Computed values

[r²SCAN+rVV10] HfNCl in R-3m: hafnium electric field gradient (Vzz) = 14.7 ×10²¹ V/m², η of the EFG at Hf = 0.00, Hf NQCC (absolute value) = 1201 MHz, frequency of the uppermost Hf NQR line = 257 MHz, nitrogen electric field gradient (Vzz) = -0.67 ×10²¹ V/m², η of the EFG at N = 0.00
[r²SCAN] F2OPd2 in I4_1/amd, tetragonal: ratio of bulk to shear moduli (K/G) = 4.89, longitudinal acoustic velocity = 3.77 km s⁻¹, transverse sound velocity = 1.51 km s⁻¹, average sound speed v_avg = 1.71 km s⁻¹, θ_Debye = 192 K, minimum lattice contribution to the thermal conductivity = 0.54 W m⁻¹ K⁻¹
[r²SCAN+rVV10] Cs2Se5Sn2 in C2/c, monoclinic: Se 4p-band center vs. VBM (occupied states) = -1.50 eV
[r²SCAN+U] tetragonal CrF3Rb perovskite: ΔHf = -2.88 eV atom⁻¹
[r²SCAN] B4CrTi in P6/mmm, hexagonal: average atomic basin volume of titanium from Bader analysis = 8.2 Å³, average atomic basin volume of chromium from Bader analysis = 8.3 Å³, average atomic basin volume of boron from Bader analysis = 8.1 Å³
[r²SCAN] AgAu3Ba2Ga4 in P-4m2, tetragonal: average net Bader charge per Ba atom = 1.30 e, average net Bader charge per Ag atom = -0.41 e, average net Bader charge per Au atom = -1.07 e, average net Bader charge per Ga atom = 0.25 e
[r²SCAN+U] Li6NpO6 in R-3m, rhombohedral: magnetic moment per atom = 0.00 Bohr magnetons per atom
[HSE06] BF6InV in P1, triclinic: theoretical smallest direct band-gap energy Eg,dir = 3.49 eV
[r²SCAN+rVV10] BiLiSe4Sn2 in P2/m, monoclinic: resistivity–mean free path product along the worst axis = 706 ×10⁻¹⁶ Ω m²
[HSE06] K3Na3CoF8 in R-3m: largest absolute integrated magnetization in any Co atomic sphere = 2.67 Bohr magnetons
[r²SCAN+rVV10] PTe3Y4 in I4/mmm, tetragonal: interband ε2 at 3 eV = 4.1, interband ε2 at 5 eV = 8.8
[r²SCAN] FeGa2Ti2 in I4_1/amd, tetragonal: R at λ = 450 nm = 53 %, R at λ = 550 nm = 55 %, R at λ = 633 nm = 59 %, R at λ = 650 nm = 59 %
[r²SCAN+rVV10] Y8PdGe3Te4 in R-3m: unscreened plasma energy of the conduction electrons = 1.74 eV, position of the lowest plasmon resonance = 14.82 eV, αs (opaque sample) = 62 %, daylight transmission at 10 nm thickness = 41 %, spectral extent of optical hyperbolicity = 0.00 eV, average interband contribution to Im(ε) in the 800–2500 nm range = 11
[r²SCAN] In2MgSr in Cmcm, orthorhombic: theoretical energy band gap = 0.00 eV
[r²SCAN] H2Na3O6Os in P2_1/m, monoclinic: shear modulus G = 19.1 GPa, Young's modulus of elasticity = 50.0 GPa, Poisson's ratio = 0.31, calculated density = 4.32 g/cm³, incompressibility K = 40.4 GPa, Ranganathan–Ostoja-Starzewski anisotropy index = 1.6
[r²SCAN+rVV10] C17H12ClNO in P-1, triclinic: elastic stiffness C11 = 26.6 GPa, elastic stiffness C12 = 12.1 GPa, elastic stiffness C13 = 5.2 GPa, elastic stiffness C22 = 14.3 GPa, elastic stiffness C23 = 9.0 GPa, elastic stiffness C33 = 27.0 GPa
[r²SCAN+U] BiMn2O6Sr in I4mm, tetragonal: Mn–O nearest-neighbor distance = 1.90 Å, Bi–O nearest-neighbor distance = 2.33 Å, Sr–O nearest-neighbor distance = 2.69 Å
[r²SCAN] GePd6Si2 in P-62m, hexagonal: average net Bader charge per Pd atom = -0.33 e, average net Bader charge per Ge atom = 0.43 e, average net Bader charge per Si atom = 0.78 e
[r²SCAN+U] YMoO4 in C2/c: maximum spin moment within an atomic sphere = 0.49 Bohr magnetons
[r²SCAN+U] SrMg2NiF8 in Cmmm: T_ord (mean field) = 1.2 K, paramagnetic Curie–Weiss temperature = -1.1 K
[r²SCAN] Ba5Mg3 in P4/mmm, tetragonal: elastic stiffness C11 = 22.4 GPa, elastic stiffness C12 = 8.2 GPa, elastic stiffness C13 = 8.4 GPa, elastic stiffness C33 = 20.0 GPa, elastic stiffness C44 = 10.4 GPa, elastic stiffness C66 = 12.2 GPa
[HSE06] C12H14B2F8N2 in P21/c: theoretical smallest direct band-gap energy Eg,dir = 4.03 eV, theoretical energy gap including spin-orbit interaction = 4.03 eV
[r²SCAN] GeLaMg2Si in I4mm, tetragonal: per-atom electron population of the occupied La(5d) states = 2.4, occupied La 5d band centre relative to EF = -2.15 eV, per-atom electron population of the occupied La(4f) states = 0.2, occupied La 4f band centre relative to EF = -1.43 eV, per-atom electron population of the occupied Ge(4s) states = 1.5, occupied Ge 4s band centre relative to EF = -8.71 eV
[r²SCAN+rVV10] AsSb3Te6 in P2_1/m, monoclinic: V/N = 33.6 Å3/atom
[r²SCAN + spin-orbit coupling] cesium tetrafluorobromate in Immm, orthorhombic: valence-band spin splitting = 0.00 meV, valence-band spin-splitting coefficient α = 0.00 eV Å, CB spin splitting = 0.00 meV, conduction-band spin-splitting constant α = 0.00 eV Å
[r²SCAN + spin-orbit coupling] selenium dioxide in Cc, monoclinic: r2SCAN Eg w/ SOC = 3.42 eV
[HSE06] CaLi2Nb2O7 in Imm2, orthorhombic: theoretical smallest direct band-gap energy Eg,dir = 4.41 eV, theoretical energy gap including spin-orbit interaction = 3.77 eV
[r²SCAN+U] CuF6Np in P-1, triclinic: average net Bader charge per Cu atom = 1.46 e, average net Bader charge per Np atom = 2.84 e, average net Bader charge per F atom = -0.72 e
[r²SCAN] Au6CuMn2 in P4_2/mnm, tetragonal: spontaneous magnetization = 0.69 T, P(EF) = -3 %
[r²SCAN+U] AtNiO6Ra in C2, monoclinic: ΔHf = -1.17 eV atom⁻¹
[r²SCAN+rVV10] C16H38I2N4O2 in P-1, triclinic: splitting of the top two valence bands = 0.15 eV
[r²SCAN] Cu3Zn2 in Fdd2: R at λ = 450 nm = 61 %, R at λ = 550 nm = 63 %, R at λ = 633 nm = 69 %, R at λ = 650 nm = 70 %